Calculated properties

Pb-site W in rock-salt PbTe (Fm-3m) (1 in every 16 substituted) was studied in PBEsol+U (remark: doubtful: the moment doesn't fit the electron count, so bands are partly filled on this k-mesh), where its net magnetic moment of the simulation cell (spin only) equals 3.411 Bohr magnetons and its largest local magnetic moment (spin contribution) equals 2.390 Bohr magnetons.
N substituting for O (next to 2 Nb and 1 V) in VNbO4 (P2/c) (1 in 16) was studied in r2SCAN+rVV10, where its net magnetic moment of the simulation cell (spin only) equals 7 Bohr magnetons and its largest local magnetic moment (spin contribution) equals 1.600 Bohr magnetons.
Within r²SCAN, Mg-site Nb in cubic Mg<sub>2</sub>Si (dopant: Nb, 6.25%) (remark: doubtful: the moment doesn't fit the electron count, so bands are partly filled on this k-mesh) is found to have a net magnetic moment of the simulation cell (spin only) of 2.786 Bohr magnetons and a largest local magnetic moment (spin contribution) of 1.421 Bohr magnetons.
Within BLYP, O-site Br in cubic MgO<sub>2</sub> (1 in every 32 substituted) is found to have a net magnetic moment of the simulation cell (spin only) of 1 Bohr magnetons and a largest local magnetic moment (spin contribution) of 0.480 Bohr magnetons.
A neutral N vacancy (site 3 of 5) in In4GaN5 (R3m) (30-atom cell) was studied in r²SCAN (remark: doubtful: the moment doesn't fit the electron count, so bands are partly filled on this k-mesh), where its net magnetic moment of the simulation cell (spin only) equals 0.511 Bohr magnetons and its largest local magnetic moment (spin contribution) equals 0.029 Bohr magnetons.
Within LDA, In-site Fe in zinc-blende InP (1 in every 16 substituted) (remark: doubtful: the run may have ended in a false, metastable or unconverged electronic or spin state) is found to have a net magnetic moment of the simulation cell (spin only) of 0.002 Bohr magnetons and a largest local magnetic moment (spin contribution) of 0.001 Bohr magnetons.
Within r2SCAN+rVV10, Ti-site Sn in MnTiVSe<sub>4</sub> (P1) (1 in every 4 substituted) is found to have a net magnetic moment of the simulation cell (spin only) of 0.000 Bohr magnetons and a largest local magnetic moment (spin contribution) of 4.436 Bohr magnetons.
A neutral O monovacancy (2-fold site) in K<sub>2</sub>UO<sub>4</sub> (I4/mmm) (supercell of 35 atoms) was studied in PBEsol+U, where its net magnetic moment of the simulation cell (spin only) equals 2 Bohr magnetons and its largest local magnetic moment (spin contribution) equals 1.347 Bohr magnetons.
Mg-site Lu in ringwoodite (Mg<sub>2</sub>SiO<sub>4</sub>) (1 in every 8 substituted) was studied in r2SCAN+D3(BJ), where its net magnetic moment of the simulation cell (spin only) equals 1 Bohr magnetons.
Within PBEsol, Cu-site Bi in chalcopyrite CuBS<sub>2</sub> (1 in every 8 substituted) (remark: doubtful: the moment doesn't fit the electron count, so bands are partly filled on this k-mesh) is found to have a net magnetic moment of the simulation cell (spin only) of 0.575 Bohr magnetons and a largest local magnetic moment (spin contribution) of 0.072 Bohr magnetons.
Within r²SCAN, Sr-site Y in BaSr<sub>2</sub>AlO<sub>4</sub>F (I4/mcm) (1 in every 8 substituted) is found to have a net magnetic moment of the simulation cell (spin only) of 1 Bohr magnetons and a largest local magnetic moment (spin contribution) of 0.339 Bohr magnetons.
Cr-site Sn in Na<sub>2</sub>ScCrO<sub>4</sub> (P2/m) (1 in every 4 substituted) was studied in r²SCAN, where its net magnetic moment of the simulation cell (spin only) equals 8 Bohr magnetons and its largest local magnetic moment (spin contribution) equals 2.606 Bohr magnetons.
Within PBEsol, a neutral Cu monovacancy in Rb<sub>2</sub>KCu<sub>3</sub>As<sub>2</sub> (R-3m) (supercell of 32 atoms) (remark: doubtful) is found to have a net magnetic moment of the simulation cell (spin only) of 0.184 Bohr magnetons and a largest local magnetic moment (spin contribution) of 0.023 Bohr magnetons.
O-site As in Ba<sub>4</sub>O<sub>3</sub> (P-43m) (1 in every 12 substituted) was studied in HSE06 (remark: doubtful: the k-mesh, or the interpolation on it, may be too coarse), where its net magnetic moment of the simulation cell (spin only) equals 0.251 Bohr magnetons and its largest local magnetic moment (spin contribution) equals 0.011 Bohr magnetons.
Within r²SCAN, Ta substituting for W (site 1 of 2) in Mn3WO6 (R-3) (1 in 4) (remark: not the ground state) is found to have a net magnetic moment of the simulation cell (spin only) of 59 Bohr magnetons and a largest local magnetic moment (spin contribution) of 4.447 Bohr magnetons.
Re substituting for Al in WAlO4 (C2/m) (1 in 8) was studied in PBEsol (remark: doubtful: the moment doesn't fit the electron count, so bands are partly filled on this k-mesh), where its net magnetic moment of the simulation cell (spin only) equals 2.235 Bohr magnetons and its largest local magnetic moment (spin contribution) equals 1.288 Bohr magnetons.
Y-site Nb in M-type YTaO<sub>4</sub> (1 in every 4 substituted) was studied in mBJ, where its net magnetic moment of the simulation cell (spin only) equals 2 Bohr magnetons and its largest local magnetic moment (spin contribution) equals 1.650 Bohr magnetons.
Within PBEsol, a neutral Se-on-B antisite in BPSe<sub>4</sub> (I-4) (supercell of 30 atoms) (remark: doubtful: the moment doesn't fit the electron count, so bands are partly filled on this k-mesh) is found to have a net magnetic moment of the simulation cell (spin only) of 0.690 Bohr magnetons and a largest local magnetic moment (spin contribution) of 0.146 Bohr magnetons.
Na substituting for Ca (6-fold site) in Ca2LaRuO6 (Pc) (1 in 8) was studied in r²SCAN (remark: not the ground state), where its net magnetic moment of the simulation cell (spin only) equals 11 Bohr magnetons and its largest local magnetic moment (spin contribution) equals 1.695 Bohr magnetons.
Within PBEsol, Na-site Zn (site 1 of 2) in weberite-type Na<sub>2</sub>NiGaF<sub>7</sub> (1 in every 8 substituted) (remark: not the ground state) is found to have a net magnetic moment of the simulation cell (spin only) of 7 Bohr magnetons and a largest local magnetic moment (spin contribution) of 1.554 Bohr magnetons.
Within TASK, a neutral Ge monovacancy (site 2 of 2) in ZrTiGe<sub>2</sub>O<sub>8</sub> (P2) (supercell of 24 atoms) is found to have a net magnetic moment of the simulation cell (spin only) of 4 Bohr magnetons and a largest local magnetic moment (spin contribution) of 0.529 Bohr magnetons.
Within LDA, N substituting for S in CaPd3S4 (Pm-3n) (1 in 16) (remark: doubtful: the moment doesn't fit the electron count, so bands are partly filled on this k-mesh) is found to have a net magnetic moment of the simulation cell (spin only) of 0.854 Bohr magnetons and a largest local magnetic moment (spin contribution) of 0.509 Bohr magnetons.
Within OFR2, a neutral Au vacancy (site 2 of 2) in MnPd12Au3 (P4/mmm) (32-atom cell) (remark: doubtful) is found to have a net magnetic moment of the simulation cell (spin only) of 9.957 Bohr magnetons.
Within WC, a neutral Ge vacancy in TiRuFeGe (F-43m) (32-atom cell) (remark: doubtful: the moment doesn't fit the electron count, so bands are partly filled on this k-mesh) is found to have a net magnetic moment of the simulation cell (spin only) of 2.782 Bohr magnetons and a largest local magnetic moment (spin contribution) of 0.721 Bohr magnetons.